HSE06 hybrid DFT gives NiAs-type SnPt a mean density of states in a window of roughly ±0.2 eV centred on EF of 0.302 states/eV per atom and an average vF of 12.17 10⁵ m/s.
BLYP gives Au₅Pd₃Nb (Imm2) (remark: doubtful: the average over energy may be far from the value at the Fermi level itself, and can even change the other way) a mean density of states in a window of roughly ±0.2 eV centred on EF of 0.800 states/eV per atom.
r²SCAN+SOC predicts that NiCrHf₂ (P4/mmm) has a mean density of states in a window of roughly ±0.2 eV centred on EF of 0.821 states/eV per atom, a maximum spin magnetic moment on a single atom of 2.128 μB and a maximum absolute site-resolved orbital moment m_orb of 0.072 μB.
DFT (PBEsol) predicts that NaTmSe2 (R-3m) has a mean density of states in a window of roughly ±0.2 eV centred on EF of 2.280 states/eV per atom, an average vF of 0.599 10⁵ m/s, a spin polarization P close to the Fermi level of -89.18 % and a maximum spin magnetic moment on a single atom of 1.581 μB.
r2SCAN meta-GGA gives NiCu₅Co₄ (P2/m) (under uniaxial strain of +0.8% in the [100] direction) a mean density of states in a window of roughly ±0.2 eV centred on EF of 0.652 states/eV per atom, a spin polarization P close to the Fermi level of -54.98 %, a maximum spin magnetic moment on a single atom of 1.930 μB, an energy difference ΔE with respect to the unstrained lattice of 0.440 meV/atom and a σ (uniaxial, tension positive) of 1.669 GPa.
r2SCAN meta-GGA gives TaW6Al (P4/mmm) a mean density of states in a window of roughly ±0.2 eV centred on EF of 0.691 states/eV per atom.
EV93 gives Ti₇Ir (I4/mmm) a mean density of states in a window of roughly ±0.2 eV centred on EF of 1.663 states/eV per atom.
PBEsol+SOC gives Fe₆NO (R3̄) a mean density of states in a window of roughly ±0.2 eV centred on EF of 0.981 states/eV per atom, a maximum spin magnetic moment on a single atom of 1.953 μB and a maximum absolute site-resolved orbital moment m_orb of 0.033 μB.
DFT (PBEsol) gives A15 AlMo₃ (+2% uniaxial deformation along [111], cell otherwise fixed) a mean density of states in a window of roughly ±0.2 eV centred on EF of 0.457 states/eV per atom, an energy difference ΔE with respect to the unstrained lattice of 6.609 meV/atom and a σ (uniaxial, tension positive) of 7.286 GPa.
r2SCAN meta-GGA gives YCuZnAl2 (I4mm) a mean density of states in a window of roughly ±0.2 eV centred on EF of 0.346 states/eV per atom.
r²SCAN+SOC predicts that SnZn₆SiNF (F4̄3m) (remark: doubtful) has a mean density of states in a window of roughly ±0.2 eV centred on EF of 0.251 states/eV per atom.
DFT-LDA gives AlTi₂C MAX phase (+2% uniaxial deformation along [0001], cell otherwise fixed) a mean density of states in a window of roughly ±0.2 eV centred on EF of 0.357 states/eV per atom.
r²SCAN+SOC predicts that GaScHf₆N (P3m1) has a mean density of states in a window of roughly ±0.2 eV centred on EF of 0.820 states/eV per atom.
r2SCAN meta-GGA gives Co4PtPd2Ni3 (P4mm) a mean density of states in a window of roughly ±0.2 eV centred on EF of 0.865 states/eV per atom, a spin polarization P close to the Fermi level of -62.42 % and a maximum spin magnetic moment on a single atom of 2.116 μB.
DFT (PBEsol) predicts that Mo₄Ti₃ (I4/mmm) ((001) plane strained biaxially by +0.8%) has a mean density of states in a window of roughly ±0.2 eV centred on EF of 1.085 states/eV per atom, an energy difference ΔE with respect to the unstrained lattice of 2.094 meV/atom and a mean in-plane normal stress in the tension-positive convention of 2.735 GPa.
N12 gives Mo₇Ta (Immm) a mean density of states in a window of roughly ±0.2 eV centred on EF of 0.556 states/eV per atom.
r²SCAN+rVV10 predicts that SnY₂C (P6₃/mmc) has a mean density of states in a window of roughly ±0.2 eV centred on EF of 0.303 states/eV per atom.
DFT (PBEsol) gives Zr₃CdO (Cmcm) (at the lattice parameters of MgZr₃O) a mean density of states in a window of roughly ±0.2 eV centred on EF of 0.741 states/eV per atom, a VRH shear modulus G of 58.08 GPa, a polycrystalline Young's modulus (Hill) of 149.9 GPa, a Poisson's ratio (Hill) of 0.290, a polycrystalline longitudinal elastic wave velocity vl of 5.157 km/s and a polycrystalline shear wave velocity of 2.802 km/s.
rVV10 predicts that MnGe₂ (I4/mcm) has a mean density of states in a window of roughly ±0.2 eV centred on EF of 0.590 states/eV per atom, a spin polarization P close to the Fermi level of -12.13 %, a maximum spin magnetic moment on a single atom of 1.762 μB, a magnetocrystalline anisotropy energy (MAE, easy axis positive) of -0.058 meV/atom, a magneto-crystalline anisotropy energy (MAE) per volume (positive values favour an easy axis) of -0.609 MJ/m³ and an orbital moment m_orb of the most strongly magnetic element of 0.028 μB.
SCAN gives CuGePS (R3m) (+4.5% [0001]/[11̄00] shear strain) a mean density of states in a window of roughly ±0.2 eV centred on EF of 0.046 states/eV per atom.
HSE06 hybrid DFT gives Ga₃CoSc₃Ge₂ (P6̄2m) a mean density of states in a window of roughly ±0.2 eV centred on EF of 0.207 states/eV per atom.
DFT (PBEsol) predicts that SnY₂N (P6₃/mmc) has a mean density of states in a window of roughly ±0.2 eV centred on EF of 0.297 states/eV per atom, a VRH shear modulus G of 63.71 GPa, a polycrystalline Young's modulus (Hill) of 157.9 GPa, a C11 of 180.3 GPa, a C12 of 55.31 GPa and a C13 of 60.22 GPa.
AM05 gives PbZnO₃ (R32) a mean density of states in a window of roughly ±0.2 eV centred on EF of 0.249 states/eV per atom.
PBEsol+SOC gives CuAgTa (P4/nmm) (under uniaxial strain of -1.5% in the [100] direction) a mean density of states in a window of roughly ±0.2 eV centred on EF of 0.405 states/eV per atom.